Calculated properties

gas-phase dissociative ionization e⁻ + SnMe2(OMe)2 → SnMe(OMe)2 + CH3⁺ + 2 e⁻ by B2GP-PLYP-D3(BJ)//ωB97X-D3(BJ) (remark: not checked against measurements) => 0 K thermochemical limit for the reaction 12.61 eV
gas-phase dissociative electron attachment e⁻ + n-C6H14 → CH3CH2CH2CH2CH2⁻ + CH3, parent molecule: hexane by PBE0-D3(BJ)//ωB97X-D3(BJ) (remark: not checked against measurements) => 0 K thermochemical limit for the reaction 3.86 eV